- layered hexagonal (held flat) AlN with Sr on 4.17% of the cation sites and Zr on 4.17% of the cation sites, stress-free, one quasi-random Al44Sr2Zr2N48 cell: DFT-PBEsol (remark: the same calculation in HSE06 missed its lab check) calculated band gap (counting any defect levels) 2.30 eV
- polar orthorhombic (Pca21) Hf0.5Zr0.5O2 with Sr on 6.25% of the cation sites and compensating vacancies on 3.12% of the O sites, (111) film at 0% biaxial strain, one quasi-random Hf15Zr15Sr2O62 cell, uniform polarization reversal with oxygen crossing the cation planes, through Pbcm: HSE06 on r2SCAN+rVV10 geometries calculated band gap (at the transition state) 4.98 eV
- tetragonal (P42/nmc) HfO2 co-doped with 6.25 at.% Ba and 6.25 at.% W (cation basis), stress-free, Hf28Ba2W2O64 SQS supercell, one configuration: HSE06 on r2SCAN+rVV10 geometries (remark: not checked against measurements; the tetragonal cell is distorted, and is tetragonal only on average) calculated band gap (counting any defect levels) 4.24 eV
- antiparallel bilayer of WGe2N4 in AbBcBbA CbBaBbC stacking, registry given bottom first, anions in caps: optB86b-vdW (remark: not checked against measurements) calculated band gap 1.24 eV
- bilayer of H-WSTe (S-W-Te from the bottom) in AbA BcB stacking, registry given bottom first, anions in caps: HSE06 on r2SCAN+rVV10 geometries (remark: not checked against measurements) calculated band gap 0.36 eV
- 4-layer GaS with stacking sequence AbbA-BccB-CaaC-BccB, registry given bottom first, anions in caps: HSE06 on r2SCAN+rVV10 geometries (remark: not checked against measurements) calculated band gap 2.56 eV
- rock salt ZnO with S on 2.08% of the anion sites, stress-free, Zn48O47S cell: DFT-PBEsol (remark: the same calculation in HSE06 missed its lab check) calculated band gap (counting any defect levels) 0.79 eV
- Ba- and W-codoped o-Hf0.5Zr0.5O2 (Pca2₁), Ba at 3.12% and W at 3.12% of the cation sublattice, σ = 0, one Hf15Zr15BaWO64 SQS supercell, coherent polarization reversal with polar/spacer layer exchange: HSE06 on r2SCAN+rVV10 geometries calculated band gap (at the transition state) 4.22 eV
- Ca-substituted wurtzite Zn0.67Mg0.33O (16.7% cation-site substitution), stress-free, Zn24Mg16Ca8O48 SQS supercell, one configuration: DFT-HSE06 (remark: this method missed its lab check) calculated band gap (counting any defect levels) 3.63 eV
- Ca- and Ta-codoped o-HfO2 (Pca2₁), Ca at 3.12% and Ta at 6.25% of the cation sublattice, stress-free, Hf29Ta2CaO64 SQS supercell, one configuration: DFT-r2SCAN (remark: not checked against measurements) calculated band gap (counting any defect levels) 4.20 eV
- rock-salt MgO with 2 Sc for Mg and 2 N for O in 16 formula units, lowest arrangement found, stress-free, space group Fmmm: r2SCAN+rVV10 (remark: not checked against measurements) calculated band gap 4.54 eV
- antipolar o-HfO2 (Pbca) with 12.5% Y cation substitution compensated by 3.12% vacancies on the O sublattice, on a (001) polar-phase template at -2% epitaxial strain, in its own energetically favored orientation, one Hf28Y4O62 quasirandom configuration: r2SCAN+rVV10 (remark: not checked against measurements) calculated band gap (counting any defect levels) 4.38 eV
- rutile TiO2 with 1 Bi for Ti and 1 interstitial H in 16 formula units, lowest arrangement found, stress-free, space group P1: DD-PBE0 on r2SCAN+rVV10 geometries (remark: not checked against measurements; the rutile cell can't hold a distortion that may lower it) calculated band gap 2.37 eV
- non-polar orthorhombic (Pbcn) HfO2 with S on 3.12% of the anion sites, unstrained Hf32O62S2 supercell: HSE06 on r2SCAN+rVV10 geometries (remark: not checked against measurements) calculated band gap (counting any defect levels) 4.78 eV
- wurtzite Zn0.67Mg0.33O with 4.17% Li on the cation sublattice compensated by V_O on 2.08% of O sites, stress-free, single Zn30Mg16Li2O47 special quasirandom structure, lowest-barrier path found without constraints for polarization reversal in 48 formula units: HSE06 on r2SCAN+rVV10 geometries calculated band gap (at the transition state) 3.23 eV
- a parallel bilayer of CdI2-type ZnBr2 on SnS2 in AbC AbC stacking, sites lettered from the bottom, anions in capitals, strained to a common lattice: optB86b-vdW (remark: not checked against measurements) calculated band gap 1.54 eV